Relaxed structures from a DFT study of the recoil ejection of Cl from the surface of initially bare amorphous InGaZnO4, then modified (added HCl: 6.0 per nm²)

They can include metastable forms, forms that only their symmetry keeps from distorting, and reference structures, such as a clean host or a free molecule. Many lattices were held, and may come from another functional. Learned potentials proposed many of the starting structures, and made any amorphous part.

A slab (7 Cl, 12 Ga, 13 H, 12 In, 51 O and 12 Zn atoms), relaxed in r2SCAN with the first 49 atoms held:
107
Lattice="10.829 0 0 0.3179 10.7511 0 0 0 26.7" pbc="T T F"
H 6.159 1.301 2.038
H 9.985 6.903 2
O 6.706 1.677 2.732
H 1.831 8.44 2.737
O 10.09 6.826 2.95
O 8.868 9.608 3.05
H 6.772 5.285 3.134
O 2.513 8.651 3.381
H 3.297 10.146 3.561
Zn 3.717 7.121 3.902
Zn 6.086 3.032 4.03
O 6.423 4.947 3.963
O 2.601 5.678 4.016
In 7.698 0.346 4.124
Zn 0.766 6.134 4.088
Ga 9.493 8.29 4.071
O 3.888 10.652 4.162
O 5.386 7.717 4.442
O 4.489 2.702 5.114
O 0.259 7.92 5.051
O 1.716 3.176 5.243
Zn 1.709 9.127 5.236
Ga 4.83 9.322 5.173
O 7.258 2.042 5.269
In 2.622 1.39 5.402
H 9.552 5.044 5.396
O 10.501 5.272 5.447
O 6.345 10.305 5.376
O 8.415 7.617 5.45
In 3.377 4.463 5.578
In 6.727 6.307 5.645
O 9.246 10.389 5.787
O 0.994 0.127 5.881
O 3.435 8.629 6.243
In 5.629 1.426 6.6
O 8.09 4.944 6.619
O 4.987 5.459 6.582
Ga 10.218 0.599 6.681
O 9.913 2.411 6.734
Zn 8.079 2.971 6.749
In 10.23 7.105 6.838
In 7.68 9.351 6.783
In 0.573 3.853 6.89
O 3.678 0.929 7.12
O 2.184 5.177 7.183
Zn 4.381 7.154 7.381
O 6.287 7.765 7.385
O 6.467 2.804 7.964
Zn 2.419 8.977 7.968
O 0.557 8.528 7.852
O 6.627 0.094 8.009
O 1.524 2.369 8.205
O 10.392 5.51 8.191
Zn 5.652 4.57 8.296
Ga 8.672 4.939 8.474
O 8.762 8.33 8.492
O 9.982 0.348 8.558
Ga 2.915 1.227 8.899
O 3.274 7.318 8.896
Ga 7.108 7.544 9.07
Ga 10.294 9.337 9.11
O 7.174 5.723 9.202
In 2.274 5.425 9.266
O 3.06 10.12 9.334
In 10.748 2.155 9.549
O 8.967 3.395 9.472
In 6.51 1.299 9.635
O 4.226 4.633 9.641
O 4.428 1.759 9.895
Zn 4.11 8.563 10.107
O 6.035 8.529 10.181
O 1.592 1.296 10.611
O 1.064 4.082 10.589
O 1.116 6.621 10.666
H 0.867 7.574 10.684
Ga 4.776 3.364 10.829
O 10.979 9.249 10.813
O 6.621 2.97 10.999
Zn 1.89 10.189 11.101
Ga 8.401 3.514 11.325
O 7.038 0.205 11.382
O 9.795 2.187 11.54
O 9.127 5.247 11.719
Ga 0.195 5.385 11.716
Ga 6.872 9.224 11.663
O 8.258 8.053 11.921
O 3.209 8.859 11.861
H 9.731 1.506 12.233
In 1.684 2.668 12.175
H 2.738 8.104 12.25
Cl 5.879 5.884 12.261
O 3.733 3.267 12.376
Zn 9.962 8.924 12.444
H 4.523 9.049 12.621
Ga 7.97 6.385 12.718
O 5.476 9.213 12.98
Zn 7.141 1.18 13.088
H 4.186 2.75 13.078
O 0.791 4.315 13.174
Cl 0.37 7.306 13.446
H 5.43 10.047 13.527
Cl 1.487 0.772 13.665
Cl 8.011 3.187 13.698
Cl 9.224 10.522 13.889
H 0.308 4.318 14.011
Cl 5.226 1.138 14.251
Cl 8.192 6.491 14.846
